Simulation summary

r2SCAN on HSE06 geometries predicts that a C-for-O substitution paired with a Hf-for-Zr substitution (C_O–Hf_Zr) in monoclinic zirconium dioxide (charge +3, spin 1/2, on the O site with 3 Zr at a mean 2.09 Å, about C1 symmetry, nucleus: C with 2 O at 1.38 to 1.39 Å, 2 Zr at 2.33 to 2.64 Å and 1 Hf at 2.46 Å, part of the defect and with the most spin) (remark: in a test radical the isotropic part was over 25% off the all-electron value) has a carbon-13 contact hyperfine coupling of 136 MHz and a dipolar ¹³C hyperfine coupling constant T (A∥ = a_iso + 2T) of 59.0 MHz.

transition-state theory on HSE06-D3(BJ)//r2SCAN+rVV10 gives the reaction AsH2C(CH3)3(g) → AsHC(CH3)3* + H* (dissociative adsorption; AsHC(CH3)3 goes to the Ga atom and H to the As atom) at two bonded surface atoms (bare Ga and bare As) on clean cation-polar (A) GaAs(111)-2×2 surface (in-plane supercell area 1.66 nm²) (remark: r2SCAN+rVV10 missed its lab check on barriers) a log10(k/s⁻¹) from the adsorbed state at 400 °C of 4.4, a log10(k/s⁻¹) from the adsorbed state at 550 °C of 5.9 and a log10(k/s⁻¹) from the adsorbed state at 700 °C of 7.0.

LAK on r2SCAN geometries predicts that B-substituted InAs (F-43m, 1.56% B occupancy on the In site, 2.8×10²⁰ cm⁻³) (neutral dopants in a periodic supercell, lattice constants fixed at the undoped r2SCAN+rVV10 values, without SOC) (remark: not checked against measurements) has a VBM shift upon doping, with host-core alignment of 0.001 eV, a band-unfolding weight of the VBM state of 98 %, an atom-projected weight of B at the valence band edge EV of 0.1 %, a shift of the conduction band minimum on doping, referenced to the host atomic cores of -0.079 eV, a remaining spectral weight at the bottom of the conduction band of 95 % and a boron character of the conduction band edge of 1.5 %.

HSE06 on r2SCAN geometries predicts that an O atom (bonded to 2 Ga and 1 Zn; to 1 Ga and 2 Zn without the defect; 2.25 Å from the defect) at an O vacancy (charge +2; the missing O was bonded to 2 Ga and 2 Zn; nearest metals Ga at 1.9 Å, Zn at 2.4 Å, Ga at 2.4 Å, Zn at 2.5 Å and Zn at 3.6 Å) in non-crystalline In–Ga–Zn oxide with [In]:[Ga]:[Zn] = 2:1:3 (remark: such values missed their lab check; a learned potential made the glass; includes a lasting rearrangement of the glass) has a ¹⁷O quadrupolar coupling constant C_Q of 5.60 MHz.

optB88-vdW//rev-vdW-DF2 predicts that the splitting of surface-bound Si3H8 into adsorbed SiH3SiH2SiH2 and one hydrogen adatom on the silicon-terminated (111) face of NiSi2 precovered with 15.6 nickel atoms per square nanometer (slab cell with a surface area of 1.15 nm²) (remark: the same calculation in rev-vdW-DF2 missed its lab check on clean surfaces' barriers; an adsorbate has partly split; an adsorbed state may be short-lived) has a reverse activation energy relative to the separately adsorbed products of 0.69 eV.

LAK on r2SCAN geometries predicts that an O atom (bonded to 3 In; 3.06 Å from the defect) at interstitial H (charge -1; as a hydroxyl; nearest metals Ga at 2.3 Å, In at 2.6 Å, In at 2.8 Å, Ga at 3.0 Å and In at 3.3 Å) in amorphous indium-gallium oxide (3:1 In:Ga) (remark: such values missed their lab check; a learned potential made the glass; the structure isn't a minimum in HSE06; it may ionize in a larger cell; metals trap two of the electrons, and in HSE06 such forms are almost never as stable as charge +1; includes a lasting rearrangement of the glass) has a ¹⁷O quadrupolar coupling constant C_Q of 3.28 MHz.

DFT-PBEsol gives a single W adatom on monolayer h-BN under 3% of biaxial tension (remark: the same calculation in r2SCAN+rVV10 missed its lab check on barriers; functionals disagree on its spin) a lowest hopping diffusion barrier of 0.043 eV.

r2SCAN+rVV10 predicts that HfO2:Ca,Ta (3.12 and 6.25 cat%, respectively) in the monoclinic P21/c phase (cell and ions relaxed to zero stress, single Hf29Ta2CaO64 SQS cell) has an average clamped static dielectric constant of 17.8, a minimum principal value of the static relative permittivity tensor at fixed strain of 14.4, an intermediate principal component of the static permittivity tensor (clamped) of 18.7 and a highest principal static k value at fixed strain of 20.4.

r2SCAN ΔSCF on HSE06 geometries predicts that a Si atom (bonded to 1 F at 1.60 Å, 1 O at 1.65 Å and 2 Si at 2.31 to 2.33 Å; bonded to the added F; 0.8 Å into the Si from the interface) at a Si dangling bond (backed by two Si and one O) with added F (charge 0; 0.2 Å into the Si from the interface) in a stack of Al2O3/Si(001) stack (remark: atoms' shifts narrowly missed their lab check; one small model of the interface; the frozen core made Si's shifts 12% too large in test molecules) has a Si 2p core-level shift relative to the mean binding energy inside defect-free Si of 1.88 eV.

ωB97X-D3(BJ) gives the gas-phase abstraction Ru(C6H6)(chd) + F → Ru(cyclo[CH2CHCHCHCHCH])(C6H6) + HF (chd: 1,3-cyclohexadiene) a distance between the C and H atoms of the reacting bond in the first reactant of 1.10 angstrom, a MBO of the reacting C–H bond in reactant 1 of 0.94, a Hirshfeld charge of Ru in the first reactant of 0.32 e and a C Hirshfeld charge (reaction site, first reactant) of -0.08 e.

r2SCAN+rVV10 gives the band of the symmetric Ti-O stretch of O bonded to three Ti (the higher in wavenumber of 2 such; one mode per cell) on TiN(111), with a full layer of O in the places of the next N (0.9 nm² per periodic cell) (remark: such values missed their lab check in r2SCAN+rVV10; an idealized termination) a ν̃_harm of 615 1/cm.

PBEsol on HSE06 geometries gives an Ag-for-In substitution (Ag_In) in bixbyite indium(III) oxide (charge -1, spin 1/2, on the In site with 6 O at a mean 2.19 Å, about C2 symmetry, nucleus: In with 6 O at 2.15 to 2.19 Å, 3.75 Å from the atom with the most spin, mean of 2 alike) (remark: the isotropic part lacks core polarization) an indium-115 isotropic HFC constant of 3.37 MHz and an anisotropic ¹¹⁵In hyperfine interaction constant b (A∥ = a + 2b) of 1.97 MHz.

binary-encounter-Bethe (BEB) theory on G0W0 levels//ωB97X-D3(BJ) gives gaseous SiCl2(OH) (name: dichloro(hydroxo)silicon) (remark: not checked against measurements) a Maxwellian electron-impact ionization rate coefficient at Te = 2 eV of 2.4e-16 m³/s, a Maxwellian electron-impact ionization rate coefficient at Te = 3 eV of 2.1e-15 m³/s, a Maxwellian electron-impact ionization rate coefficient at Te = 5 eV of 1.4e-14 m³/s and a Maxwellian electron-impact ionization rate coefficient at Te = 10 eV of 7.8e-14 m³/s.

DFT-HSE06 predicts that vacant Ga site near the interface of pseudomorphic Al0.5Ga0.5N on GaN(0001) (1.6 Å into the GaN from interface 2, the N face, (000-1), of GaN against Al0.5Ga0.5N, at a site bonded to 4 N, Fermi level at the VBM of GaN, against α-Ga) (remark: one site in one model; a broken-symmetry spin state; a hybrid's energy for a metal is a doubtful reference; not checked against measurements) has a defect formation energy E_f for q = +1 of 7.20 eV.

rev-vdW-DF2 on r2SCAN+rVV10 geometries predicts that single Sr adatom on a free-standing pristine 1T-SnS2 monolayer (remark: not checked against measurements; at its deepest site an atom of Sn is displaced; a lower state that displaces an atom of the sheet isn't counted) has an Eb for penetration through the sheet, from the most stable site of 1.98 eV.

rev-vdW-DF2 gives the band of the O-H stretch of weakly hydrogen-bonded OH bonded to two La (mixed with the O-H stretch of OH bonded to three La; one mode per cell) on hydroxylated hexagonal La2O3(0001) surface with 10.0 OH/nm² (1.2 nm² per periodic cell) (remark: one of several forms of this termination) a d_avg of the bonds involved in the stretching mode of 0.972 angstrom.

DFT-r2SCAN predicts that Zn on Si's site near the interface of amorphous SiO2 on amorphous InGaZnO4 (1.1 Å into the amorphous SiO2 from interface 1, at a site bonded to 4 O) (remark: one site in one model; a metastable level in HSE06; includes a wider rearrangement of the stack; involves a charge at which the stack's own anions bond to each other; not converged with the cell's size; the same calculation in HSE06 missed its lab check) has a thermodynamic transition level ε(0/-1) relative to the valence band maximum of amorphous InGaZnO4 of 0.06 eV.

r2SCAN+rVV10 with PBEsol's Born charges and ε∞ predicts that perovskite-type BaZrO3 with 2 Ta on the Zr sublattice and 1 vacancy on the Ba sublattice per 8 formula units (most stable ordering found, relaxed to zero stress, space group R-3m, pc axes ordered a ≤ b ≤ c, single domain at 0 K, clamped lattice) (remark: not checked against measurements) has a c-axis relative permittivity between −1 and +1 MV/cm of 52.1, an induced polarization along c at 1 MV/cm of 4.53 μC cm⁻² and a Wst (1 MV/cm, E ∥ c) of 2.22 J/cm³.

optB86b-vdW on r2SCAN geometries gives Nb migration by the vacancy mechanism in RhAl [Pm-3m] (on Rh's site, paired with a vacancy of Rh) (remark: the same calculation in r2SCAN missed its lab check; an upper bound) an activation energy of diffusion at a fixed vacancy concentration of 3.29 eV.

HSE06 ΔSCF on r2SCAN+rVV10 geometries predicts that a surface O atom (bonded to H and 2 Hf; 0.1 Å above the adsorbate-free surface's top heavy atom) beside reacted tBuOH (split into C4H9O (on Hf) and H (on O)) on bare monoclinic HfO2(-111) (coverage 0.76 per nm²) (remark: its lab check passed, but had no case like this; other products may be lower) has an O 1s binding energy (referenced to the vacuum level of the adsorbate-free surface, calibrated to one measured line) of 537.06 eV and an O 1s binding energy shift relative to the substrate peak of 1.58 eV.

ωB97X-D3(BJ) predicts that the MoO2I2···H2O2 precursor complex on the gas-phase protolysis pathway to MoO2(OOH)I + HI (calculated as a singlet) has a H–I distance (bond formed in the reaction) of 2.92 angstrom and a Mayer bond order of the H–I bond formed in the reaction of 0.00.

BEEF-vdW on rev-vdW-DF2 geometries gives an ordered monolayer of the carboxylic acid C3H6O2 (R-COOH → RCOO* + ½ H2, R = ethyl) on bare Rh(111) surface (areal density 4.6 nm⁻², 2-molecule supercell) (remark: this kind of calculation missed its lab check; such changes were mostly too negative) a work function change upon coating of -1.40 eV.

r2SCAN on HSE06 geometries gives a Mo-for-Sn substitution (Mo_Sn) in cassiterite (stannic oxide) (charge 0, spin 1, about C2h symmetry, nucleus: Sn with 6 O at 2.06 to 2.08 Å, 3.2 Å from the atom with the most spin, mean of 2 alike) (remark: the isotropic part lacks core polarization) an isotropic component of the tin-119 hyperfine tensor of -491 MHz and an A_dip(¹¹⁹Sn) (A∥ = A_iso + 2A_dip) of -4.59 MHz.

r2SCAN+rVV10 predicts that a free-standing (-111) slab of monoclinic (P21/c) Hf0.5Zr0.5O2 with 6 cation layers (Hf/Zr alternating planes, bare surfaces, 1 Mg_Hf and 1 V_O per 44 Å² cell, dopants in the central layers) (remark: not checked against measurements) has a solution energy of Mg taking up rock-salt MgO and giving off monoclinic HfO2 of 2.109 eV per Mg and a magnitude of the dopant-induced change in the vacuum potential step across the slab of 0.16 eV.